Calculated properties

crystal  symmetry  system  measured  functional  remark  result
BeLa3PS4  P-43m  silver substitutional on beryllium, substitution level 1/4  -  DFT (PBEsol)  -  substitution energy 2.68 eV
WSeTe  -  neutral missing selenium atom in a sheet, 36-atom supercell  -  DFT (PBEsol)  -  height between the outermost atoms 3.705 Å; mean outward shift of the defect site's first shell of neighbours -0.074 Å; largest shift of a host atom 0.186 Å
α-MoSi2  I4/mmm  (001) surface, 15.7 Å film  -  DFT-LDA  doubtful  density of states within about 0.2 eV of the Fermi level 0.287 states/eV per atom
alpha-quartz GeO2 (0001)  -  t_film = 7.5 Å  bulk GeO2 (hexagonal, quartz type, P3121): band gap 6.6 eV  DFT-LDA  -  calculated band gap 2.86 eV